First-principles data

Calculations on one CO2 molecule in amorphous SiO2 of low density (at one cell's bottleneck, in a ring of 9 Si and 9 O atoms, centred 2.83 Å from the nearest atom of the undisturbed glass, closest contact C to O 2.89 Å) with transition-state theory on r²SCAN+rVV10 (remark: not checked against measurements; the glass is a bond-switching model; may hold only below about 10^4 Pa; uncertain by an order of magnitude or more; a real film may be far more permeable) yield a log10 P at 25 °C for that cell (dilute-gas permeability P in mol/(m·s·Pa)) of -11.4.
Calculations on B substituting for Hf in monoclinic HfO$_{2}$ (P2$_{1}$/c) with DD-RSH-CAM (remark: this method missed its lab check) yield a (0/+3) CTL above the VBM of 1.60 eV, a (0/+3) CTL below the CBM of 5.18 eV, a (−1/0) CTL above the VBM of 1.72 eV and a (−1/0) CTL below the CBM of 5.06 eV.
Calculations on OH-terminated amorphous InGaZnO$_{4}$ (restructured, HF uptake of 1.7 molecules nm⁻²) (1.16 nm² cell) with r²SCAN+rVV10 (remark: a rebuilt layer, which a real surface needn't reach; from a provisional projection; one patch of a glass that a learned potential made) yield an initial-state average ICOHP of the back bonds to O left unbroken, for surface Ga that gains 1 added F neighbours of -6.09 eV and a back-bond strength as mean ICOHP after modification, intact Ga–O bonds of surface Ga bonded to 1 added F of -5.32 eV.
Calculations on Li substituting for Si in 3C-SiC (F$\bar{4}$3m) (neutral, 3 unpaired electrons) with DFT (PBEsol) (remark: from a small supercell, whose images affect the defect strongly) yield an on-site force constant of Li along the softest direction of 4.9 eV/Å², an on-site force constant of Li along the intermediate principal axis of 5.2 eV/Å² and an on-site force constant of Li along the stiffest direction of 5.2 eV/Å².
With r2SCAN meta-GGA, we obtain for the N_O defect in a-In-Ga-O (In/Ga = 3/1) (mean over sites) (remark: a learned potential made the glass; not checked against measurements, and a related check on crystals missed; the RPA puts such levels lower in energy) a (−1/+1) CTL below the CBM of 0.34 eV.
Calculations on 3-hexyne adsorbed on a-TiO$_{2}$ slab with 4.1 surface OH per nm² (1.46 nm² cell) with optB88-vdW//r²SCAN+rVV10 (remark: not checked against measurements; one patch of a glass that a learned potential made) yield an E$_{ads}$ of the molecule (negative = bound) of -1.09 eV.
Calculations on the reaction Mo((CH3)3CN)2(N(CH3)2)* → Mo((CH3)3CN)2* + N(CH3)2* on Mo(110) with harmonic transition-state theory on optB88-vdW//rev-vdW-DF2 (remark: the same calculation in rev-vdW-DF2 missed its lab check on barriers) yield a log₁₀ of the forward rate constant k$_{f}$ (s⁻¹) at 200 °C of 8.6, a log₁₀ of the forward rate constant k$_{f}$ (s⁻¹) at 300 °C of 9.3 and a log₁₀ of the forward rate constant k$_{f}$ (s⁻¹) at 400 °C of 9.9.
Calculations on Fe substituting for Ga in monoclinic Ga$_{2}$O$_{3}$ (charge +1, spin 2, on the Ga site with 6 O at a mean 2.00 Å, about C1 symmetry, nucleus: Fe with 6 O at 1.84 to 2.16 Å, part of the defect and with the most spin) with HSE06 hybrid DFT (remark: transition-metal guests' couplings missed their lab check; the ground state is unsure; the orbital term is left out, and may be large) yield an A$_{iso}$(⁵⁷Fe) of -16.7 MHz and an anisotropic ⁵⁷Fe hyperfine coupling constant b (A∥ = a + 2b) of 3.47 MHz.
With transition-state theory on HSE06-D3(BJ)//r²SCAN+rVV10, we obtain for the reaction [C4H7O2]* + HfCp(NMe2)3 → NMe2* + [C4H7O2]Hf(C5H5)(NMe2)2 (HfCp(NMe2)3 = (cyclopentadienyl)tris(dimethylamido)hafnium) at a full inhibitor layer of butanoic acid (bound by nPrCOOH + NH2* → C4H7O2* + NH3; 4.3 per nm²) on amorphous Si$_{3}$N$_{4}$, surface groups: 4.3 NH$_{2}$/nm² + 4.3 NH/nm² (1.16 nm² cell, gas at 10 Pa) (remark: not checked against measurements; from a constrained structure, not a true saddle; its edge-sharing tetrahedra may be unusually reactive; one patch of a glass that a learned potential made; the final products' energy is unknown; the slab has a lower form; with estimated vibrations) a log10 of the net turnover frequency in s⁻¹ at 150 °C, neglecting competing reactions of -78.7, a log10 of the net turnover frequency in s⁻¹ at 250 °C, neglecting competing reactions of -64.5 and a log10 of the net turnover frequency in s⁻¹ at 350 °C, neglecting competing reactions of -54.8.
Calculations on CH4 adsorbed on Si-terminated ZrSi2(021) (axes c < a < b) with rev-vdW-DF2 yield a C–H bond length in the adsorbate of 1.10 Å.
With r²SCAN with semicore states, we obtain for an O atom (bonded to 2 In and 2 Zn at 2.01 to 2.32 Å) in amorphous In-Ga-Zn-O (In:Ga:Zn = 5:1:6) (defect-free, quenched sample 2) (remark: such values missed their lab check; a learned potential made the glass) a ¹⁷O NMR quadrupolar coupling parameter C_Q of 1.96 MHz.
With LDA on r²SCAN+rVV10 geometries, we obtain for an unsupported (011) nanosheet comprising 8 cationic layers of orthorhombic Pca21-Hf$_{0.5}$Zr$_{0.5}$O$_{2}$ (polar axis c, Hf and Zr in alternate planes, 1×2 cell, with 3 × (F⁻ added on the positive face and O replaced by F on the negative face) per 75 Å² cell) (remark: not checked against measurements; includes the effect of the field from its faces' net charge; rough, as the bare film leaves this phase) a reaction energy per pair of surface charges added to the bare film, consuming HF and releasing H$_{2}$O (negative = favorable) of -2.197 eV.